DFT results

SnGe7Se7Te (Pm) / HSE06 / calculated maximum bandgap in the neighbourhood of the Fermi energy 1.140 eV / calculated energy gap between occupied and unoccupied states 1.140 eV
Ca2In2Bi3, slab cut parallel to the (001) plane, film thickness ca. 10 Å, {0001} surface in the underlying hexagonal setting, Ga substitution at the outermost In positions / HSE06 / calculated VBM–CBM gap 0.00 eV
Nb5W2 (I4/mmm), neutral Nb vacancy (site 1 of 3), 35-atom cell, W-rich / PET-OMAD-S (machine-learned potential) / formation energy 2.75 eV
ordered Sc0.5In0.5N (C2/c), C_{N} (next to 3 In and 3 Sc), substitution level 1/16 / r2SCAN / a 11.25 angstrom / b lattice parameter 6.467 angstrom / length of lattice vector c 5.636 angstrom / average distance from the dopant site to its 6 nearest neighbors 2.306 angstrom / per-atom volume change ΔV/V0 0.733 %
TiTe2 (P63mc), sheet, 2 layers / r²SCAN+D3(BJ) / cleavage energy Ecl 0.42 J/m²
Fr2VOF5(100) surface (I4mm), slab thickness = 6.3 Å / PBEsol / surface energy per unit area 0.12 J/m²
B2 VRu, Sc_{V}, substitution level 1/16 / HSE06 / near-Fermi-level density of states (DOS, window half-width ≈ 0.4 eV) 1.012 states/eV per atom
CrFe2Ni5 (I4/mmm), neutral Fe-on-Cr antisite, 32-atom cell / r2SCAN / near-Fermi-level density of states (DOS, window half-width ≈ 0.4 eV) 0.818 states/eV per atom / degree of spin polarisation around EF -15.40 % / total spin moment ms of the cell 46.01 μB / maximum site-projected spin moment 2.936 μB
Cd2HgO3 (Cm), Va_{Cd}[0], 30-atom supercell / LDA / total spin moment ms of the cell 1.979 μB / maximum site-projected spin moment 0.262 μB
Ta2S (P4/nmm) / LDA / near-Fermi-level density of states (DOS, window half-width ≈ 0.2 eV) 0.565 states/eV per atom
TiSn2S2Se4 (Cm), P_{Se} (site 1 of 4), substitution level 1/12 / r²SCAN+D3(BJ) / a 13.65 angstrom / b lattice parameter 3.645 angstrom / length of lattice vector c 9.040 angstrom / average distance from the dopant site to its 3 nearest neighbors 2.553 angstrom / per-atom volume change ΔV/V0 -0.681 %
In3Ga3PSb5 (Cm), Cd_{In} (next to 1 P and 3 Sb), substitution level 1/9 / optB88-vdW / calculated maximum bandgap in the neighbourhood of the Fermi energy 0.217 eV / calculated energy gap between occupied and unoccupied states 0.000 eV
Ag2Au2Sn (Cm) / PBEsol+D3 (remark: doubtful: it includes the strain energy of another functional's geometry) / enthalpy of mixing ΔH_mix from the I4/m end members Ag4Sn and Au4Sn -34.24 meV/atom
Ag2Al(010) surface (Cm), slab thickness = 8.7 Å / PBEsol / vacuum work function 4.31 eV
HfZrNbS6, Va_{Hf}[0] in a sheet, 36 atoms per supercell, pure elements as reference / PBEsol / formation energy 5.42 eV
RhTeBr (P3m1), two-dimensional crystal, 2 monolayers / rVV10 (remark: doubtful) / VBM depth below vacuum 4.56 eV
MgVO3(010) surface (Cmcm), slab thickness = 5.1 Å / r²SCAN+rVV10 / VBM depth below vacuum 5.07 eV
PtTeCl2 (P-1), two-dimensional crystal, 2 monolayers / vdW-DF-cx / EA 5.56 eV
MgAgCl3(10-10) surface (P-31m), slab thickness = 22.7 Å / r2SCAN / surface energy per unit area 0.25 J/m²
Zr2PdH2(100) surface (I4/mmm), slab thickness = 6.3 Å / PBEsol / near-Fermi-level density of states (DOS, window half-width ≈ 0.2 eV) 0.741 states/eV per atom
Te2As2S (P-1), two-dimensional crystal, 2 monolayers / r²SCAN+D3(BJ) / EA 4.97 eV
TiMoGe4(110) surface (F222), slab thickness = 8.5 Å / HSEsol / EA 4.17 eV
PuOsB4(010) surface (Cmmm), slab thickness = 4.7 Å / PBEsol (remark: not the ground state) / vacuum work function 3.26 eV
SrAg5Se4(100) surface (Immm), slab thickness = 8.4 Å / HSE06 / calculated VBM–CBM gap 0.95 eV
Heusler FeCo2Ge (Fm-3m), Pd_{Co}, substitution level 1/16 / BEEF-vdW / near-Fermi-level density of states (DOS, window half-width ≈ 0.4 eV) 1.029 states/eV per atom / degree of spin polarisation around EF -64.39 % / total spin moment ms of the cell 43.84 μB / maximum site-projected spin moment 2.879 μB
BaCoGa2 (P21/m) / HISS / calculated VBM–CBM gap 0.00 eV
Co3PtNi2, (100) film, about 11 Å thick (on the ordered crystal's own axes), with Pd for the outermost Ni / HSE06 (remark: doubtful: the cells may be in different spin or electronic states, so their differences needn't come from the stated change) / magnetic moment 1.30 μ_B/atom
Sr2CuO2Br(11-20) surface (R-3m), slab thickness = 4.0 Å / PBEsol / calculated VBM–CBM gap 1.58 eV
Ru3Rh(100) surface (Imm2), slab thickness = 6.7 Å / r²SCAN+SOC (remark: doubtful: it includes the strain energy of another functional's geometry) / surface energy per unit area 3.36 J/m²
Mg5Rh6Cu (Immm), (001) surface, 6.5 Å film / r2SCAN / near-Fermi-level density of states (DOS, window half-width ≈ 0.2 eV) 1.139 states/eV per atom
K2YO6I(110) surface (Fm-3m), slab thickness = 11.6 Å / HSE12 / VBM depth below vacuum 6.86 eV
WGeAs (C2/m), (010) surface, 9.8 Å film / optB88-vdW / vacuum work function 4.96 eV